When Al on Hf's site next to Ta on Hf's site in monoclinic HfO2 in P21/c (charge -1, spin 1/2, about C1 symmetry, nucleus: O with 1 Ta at 2.03 Å and 2 Hf at 2.08 to 2.09 Å, 2.03 Å from the atom with the most spin) is calculated with r2SCAN on HSE06 geometries (remark: in a test radical the isotropic part was over 25% off the all-electron value), the isotropic part of the ¹⁷O hyperfine tensor is -0.52 MHz and the anisotropic ¹⁷O hyperfine coupling constant b (A∥ = a + 2b) is -4.41 MHz.